{"formula": "GeSi₂N₄", "sg": "Pm, monoclinic", "case": "point defect C_{N} (site 5 of 8), substituted fraction x = 1/16", "xc": "GGA-PBE", "lattice constant a [Å]": 7.787, "lattice constant b [Å]": 3.001, "lattice constant c [Å]": 7.851, "mean distance from the doped site to its 3 nearest neighbours [Å]": 1.851, "change in volume per atom [%]": 1.117}
{"formula": "Al(111) surface", "sg": "Fm-3m, cubic", "case": "t_film = 7.0 Å", "xc": "GGA-PBE", "mean distance to the nearest neighbour [Å]": 2.851, "distance between the film's outermost nuclei [Å]": 4.652, "shortest distance between two atoms [Å]": 2.851}
{"formula": "MgCu2-type BaPd₂", "case": "neutral point defect V_{Ba}, palladium-rich, 24 atoms/cell", "xc": "PET-OMat-S (machine-learned potential)", "formation energy [eV]": -0.36}
{"formula": "Hf₂Zr₂N₃ (hafnium zirconium nitride)", "sg": "R3m, rhombohedral", "case": "neutral point defect V_{N} (site 3 of 3), 28-atom simulation cell, with respect to the elemental phases", "xc": "PET-OMAD-S (machine-learned potential)", "formation energy [eV]": 3.31}
{"formula": "antifluorite K₂O", "sg": "Fm-3m, cubic", "xc": "MACE-MPA-0 (machine-learned potential)", "formation energy [eV/atom]": -1.10, "experiment": "formation enthalpy -363.2 kJ/mol (cubic, 298.15 K)"}
{"formula": "β-LiAl", "case": "point defect Zn_{Al}, x_Zn = 6.25%", "xc": "GGA-PBEsol", "remark": "doubtful", "density of states within about 0.4 eV of the Fermi level [states/eV per atom]": 0.141}
{"formula": "Sc₃GaN₄ (scandium gallium nitride)", "sg": "I4/mmm, tetragonal", "case": "(100) face, t_film = 9.0 Å", "xc": "r²SCAN", "surface energy [J/m2]": 1.18}
{"formula": "ullmannite-type NiSbSe(001) surface", "case": "t_film = 6.0 Å", "xc": "GGA-PBEsol", "calculated band gap [eV]": 0.00}
{"formula": "ZrTiGe2Si2", "sg": "F222", "xc": "GGA-PBEsol", "density of states within about 0.2 eV of the Fermi level [states/eV per atom]": 0.351}
{"formula": "Ru2GeSi", "sg": "P21", "xc": "PET-MAD-S 1.6 (machine-learned potential)", "remark": "without LO-TO splitting", "highest zone-center phonon frequency [cm-1]": 395}
{"formula": "GeBiSbTe₄", "sg": "R3m, rhombohedral", "xc": "DFT-LDA", "lowest optical phonon at the zone centre (negative if imaginary) [cm⁻¹]": 36.50}
{"formula": "RbKAl₂F₈ (rubidium potassium aluminum fluoride)", "sg": "Cmmm, orthorhombic", "case": "neutral point defect V_{F} (site 1 of 3), 24-atom simulation cell, with respect to the elemental phases", "xc": "GGA-PBEsol", "formation energy [eV]": 6.60}
{"formula": "MgPb3O4", "sg": "I4mm", "case": "sheet, 2 layers", "xc": "r²SCAN", "calculated band gap [eV]": 2.92}
{"formula": "HfOS(001) surface", "sg": "P2₁3, cubic", "case": "t_film = 5.7 Å", "xc": "PW91", "electron affinity [eV]": 3.11}
{"formula": "HfS₂ (hafnium sulfide)", "sg": "P6₃mc, hexagonal", "case": "sheet, 1-layer", "xc": "PBE+D3(BJ)", "cleavage energy [J/m2]": 0.37}
{"formula": "beta-Ge₃N₄", "case": "neutral point defect V_{N} (site 1 of 2), nitrogen-rich, 28 atoms/cell", "xc": "GGA-PBE", "formation energy [eV]": 2.55}
{"formula": "tungstenite (WS₂)", "sg": "P6₃/mmc, hexagonal", "case": "point defect As_{S}, substituted fraction x = 1/16", "xc": "GFN1-xTB (tight binding)", "calculated widest gap near the Fermi level [eV]": 0.831, "calculated gap between filled and empty levels [eV]": 0.000, "experiment": "undoped WS2 (P63/mmc): band gap 1.35 eV (indirect, bulk)"}
{"formula": "fcc Ti(110) surface", "case": "t_film = 8.6 Å", "xc": "SevenNet-l3i5 (machine-learned potential)", "surface energy [J/m2]": 1.31, "experiment": "Ti (phase not stated): mean surface energy 1.7 J/m² (high temperature, printed temperature unit doubtful)"}
{"formula": "intermetallic CoFe", "sg": "P2/c, monoclinic", "xc": "r²SCAN", "net magnetic moment [μB/atom]": 2.29, "experiment": "CoFe (phase not stated): saturation moment per atom 2.4 μB (293 K)"}
{"formula": "In4P3As", "sg": "Cm", "xc": "r²SCAN", "volume [Å³/atom]": 26.4}
{"formula": "Na2Te", "sg": "Fm-3m", "case": "neutral Te interstitial, 24-atom cell, Te-rich", "xc": "GGA-PBE", "formation energy [eV]": 1.39}
{"formula": "SnBiSbTe4", "sg": "R3m", "case": "sheet, 2 layers", "xc": "HSE", "remark": "doubtful", "electron affinity [eV]": 4.36}
{"formula": "Ag₄Br₃Cl", "sg": "Pm-3m, cubic", "case": "point defect Zn_{Ag} (next to 4 Br and 2 Cl), substituted fraction x = 1/16", "xc": "AM05", "calculated widest gap near the Fermi level [eV]": 0.764, "calculated gap between filled and empty levels [eV]": 0.000}
{"formula": "Ni₂SeTe", "sg": "R3m, rhombohedral", "case": "sheet, 1-layer", "xc": "optB88-vdW", "remark": "doubtful: it includes the strain energy of another functional's geometry", "formation energy [eV/atom]": 0.06}
{"formula": "CaZn2Sb2", "sg": "P-3m1", "case": "As substituting for Sb, 1 in 12", "xc": "GGA-PBEsol", "lattice constant a [Å]": 4.394, "lattice constant c [Å]": 7.307, "mean distance from the doped site to its 4 nearest neighbours [Å]": 2.553, "change in volume per atom [%]": -1.575}
{"formula": "In4AlGaSb6", "sg": "Pm", "xc": "MACE-MPA-0 (machine-learned potential)", "formation energy [eV/atom]": -0.13}
{"formula": "Cd₂MgZnS₃Te", "sg": "Pm, monoclinic", "case": "point defect Tl_{Cd} (next to 3 S and 1 Te), substituted fraction x = 1/8", "xc": "HSE06+D3(BJ)", "remark": "doubtful", "calculated widest gap near the Fermi level [eV]": 0.644}
{"formula": "intermetallic VPtNi(010) surface", "sg": "Imm2, orthorhombic", "case": "t_film = 9.1 Å", "xc": "GGA-PBE", "work function [eV]": 4.56}
{"formula": "InGa₂AlP₄ (indium gallium aluminum phosphide)", "sg": "P-4m2, tetragonal", "xc": "GGA-PBEsol", "lattice constant a [Å]": 3.924, "lattice constant c [Å]": 11.14}
{"formula": "Ti₃NbAl₂C₂ (titanium niobium aluminum carbide)", "sg": "P3m1, trigonal", "case": "(11-20) face, t_film = 7.7 Å", "xc": "GGA-PBE", "density of states within about 0.2 eV of the Fermi level [states/eV per atom]": 0.701}
{"formula": "Ta₂WMoN₄ (tantalum tungsten molybdenum nitride)", "sg": "Cm, monoclinic", "xc": "GGA-PBEsol", "shortest distance between two atoms [Å]": 1.938}
{"formula": "L21 Co₂FeAl", "case": "point defect Mn_{Fe}, substituted fraction x = 1/8", "xc": "GGA-PBEsol", "substitution energy [eV]": -0.06}